Calculated properties

When the (100) surface of Ba3SnP3 (space group P21/c) (ending in half a plane of Ba over P, from the bulk band edges) is calculated with r2SCAN+rVV10, the ionization energy is 2.16 eV.

We ran PBE0 on interstitial H next to interstitial H in HfZrO4 (space group Pc) (an ordered alloy) and found that its (0/2+) transition level above the valence band is 4.19 eV and its (2−/0) transition level above the valence band is 4.36 eV.

We ran RPA+ on HSE06's orbitals on migration of the F interstitial in silicon carbide (4H, 1+ charge state) (remark: this method missed its lab check) and found that its hopping barrier within the (0 0 1) plane is 1.84 eV.

When ordered VOBr0.5Cl0.5 (space group Pmm2) is calculated with r2SCAN+U+rVV10, the monolayer strain on release from the crystal is 0.0 %, the interlayer d-spacing of the bulk is 8.17 Å and the minimum interatomic separation between neighbouring layers is 3.76 Å.